According to r²SCAN, SrAgGaAl₂ in Imm2, orthorhombic has a nearest-neighbour bond length d(Ga–Al) of 2.58 Å, a nearest-neighbour bond length d(Ag–Al) of 2.63 Å and a nearest-neighbour bond length d(Sr–Ga) of 3.34 Å. At the r²SCAN+rVV10 level, Ba₂MnTe₃ in Cmcm, orthorhombic shows a nearest-neighbour bond length d(Mn–Te) of 2.71 Å and a nearest-neighbour bond length d(Ba–Te) of 3.44 Å. At the r²SCAN+U level, MnNb₄O₁₂ in P1, triclinic shows a nearest-neighbour bond length d(Nb–O) of 1.78 Å and a nearest-neighbour bond length d(Mn–O) of 1.84 Å. At the r²SCAN+U level, Li₂CaPuF₈ in I4̄, tetragonal shows a nearest-neighbour bond length d(Li–F) of 1.90 Å, a nearest-neighbour bond length d(Pu–F) of 2.25 Å and a nearest-neighbour bond length d(Ca–F) of 2.33 Å. According to r²SCAN, CsRbCuF6 in C2 has a nearest-neighbour bond length d(Cu–F) of 1.76 Å, a nearest-neighbour bond length d(Rb–F) of 2.70 Å and a nearest-neighbour bond length d(Cs–F) of 2.96 Å. According to r²SCAN, Pt₁₃Ag₃ in Amm2, orthorhombic has a NN Ag–Ag separation of 2.74 Å and a NN Pt–Pt separation of 2.76 Å. According to r²SCAN, YFeCo₃B in P6/mmm, hexagonal has a nearest-neighbour bond length d(Co–B) of 2.06 Å, a nearest-neighbour bond length d(Fe–Co) of 2.44 Å, a nearest-neighbour bond length d(Y–Co) of 2.92 Å and a nearest-neighbour bond length d(Y–Fe) of 2.92 Å. According to r²SCAN, Ti₁₂InGa₃ in Pmmm, orthorhombic has a NN Ti–Ti separation of 2.50 Å, a nearest-neighbour bond length d(Ti–Ga) of 2.79 Å and a nearest-neighbour bond length d(Ti–In) of 2.87 Å. According to r²SCAN, CrIrPt in I4mm, tetragonal has a nearest-neighbour bond length d(Cr–Ir) of 2.61 Å and a nearest-neighbour bond length d(Cr–Pt) of 2.69 Å. At the r²SCAN level, Ba2PdPt3Ga4 in P-4m2 shows a nearest-neighbour bond length d(Pd–Ga) of 2.56 Å, a nearest-neighbour bond length d(Pt–Ga) of 2.56 Å and a nearest-neighbour bond length d(Ba–Pd) of 3.40 Å. According to r²SCAN+U, KCu4(AsO4)3 in C2/c has a nearest-neighbour bond length d(As–O) of 1.68 Å, a nearest-neighbour bond length d(Cu–O) of 1.92 Å and a nearest-neighbour bond length d(K–O) of 2.65 Å. At the r²SCAN+rVV10 level, K₂CdCl₃F in Immm, orthorhombic shows a nearest-neighbour bond length d(Cd–F) of 2.18 Å, a nearest-neighbour bond length d(Cd–Cl) of 2.56 Å and a nearest-neighbour bond length d(K–Cl) of 3.07 Å.